DFT results

Calculations on the RuBr₄ + O⁺ + 2e⁻ channel in the electron ionization of gas-phase RuOBr₄ with B2GP-PLYP-D3(BJ)//ωB97X-D3(BJ) (remark: not checked against measurements) yield a 0 K thermochemical limit for the reaction of 17.52 eV.

With B2GP-PLYP-D3(BJ)//ωB97X-D3(BJ), we obtain for the gas-phase dissociative ionization e⁻ + CCl3Br → CCl2Br⁺ + Cl + 2 e⁻ (remark: this method's mean absolute error is over its lab check's limit) a 0 K thermochemical limit for the reaction of 10.72 eV.

With PBE0-D3(BJ)//ωB97X-D3(BJ), we obtain for the gas-phase dissociative electron attachment e⁻ + GaMe2(OiPr) → GaMe(OiPr)⁻ + CH3 (remark: not checked against measurements) a 0 K thermochemical limit for the reaction of 1.67 eV.

Calculations on the gas-phase ion-pair formation e⁻ + BH(OMe) → BH⁻ + OCH3⁺ (rearranged) + e⁻ with PBE0-D3(BJ)//ωB97X-D3(BJ) (remark: not checked against measurements) yield a 0 K thermochemical limit for the reaction of 12.24 eV.

With PBE0-D3(BJ)//ωB97X-D3(BJ), we obtain for the gas-phase electron-impact dissociative ionization e + InF₃(C₂H₄) → InF₃⁺ + C₂H₄ + 2e (remark: not checked against measurements) a 0 K thermochemical limit for the reaction of 13.52 eV.

With PBE0-D3(BJ)//ωB97X-D3(BJ), we obtain for the gas-phase ion-pair formation e⁻ + AlMe(CF3) → Al(CF3)⁺ + CH3⁻ + e⁻ (remark: not checked against measurements) a 0 K thermochemical limit for the reaction of 10.51 eV.

With PBE0-D3(BJ)//ωB97X-D3(BJ), we obtain for dissociative electron attachment to gas-phase Mg(NCO)₂ producing Mg(NCO)⁻ and NCO (remark: not checked against measurements) a 0 K thermochemical limit for the reaction of 3.02 eV.

With PBE0-D3(BJ)//ωB97X-D3(BJ), we obtain for the gas-phase ion-pair formation e⁻ + SnMe3I → SnMe3⁺ + I⁻ + e⁻ (remark: not checked against measurements) a 0 K thermochemical limit for the reaction of 6.40 eV.